Computed values

We ran optPBE-vdW on TiMg2O4 (Imma) (remark: doubtful: it includes the strain energy of another functional's geometry) and found that its formation energy per atom is -3.15 eV per atom. When TiMg2O4 (Fd-3m) is measured, the formation enthalpy is -2165 kJ/mol (298 K).
We ran LDA on Mg2Si (P4/nmm) and found that its formation energy per atom is -0.09 eV per atom. In the lab, Mg2Si (cubic, Fm-3m) shows a formation enthalpy of -63.59 kJ/mol.
When SnPd2Zr (P6_3/mmc) is calculated with PET-OMAD-S (machine-learned potential) (remark: without LO-TO splitting), the highest optical phonon frequency at Γ is 202 cm^-1.
When Mg2NBr (R3m) is calculated with v2-sregTM, the electron effective mass m* is 0.21 m0.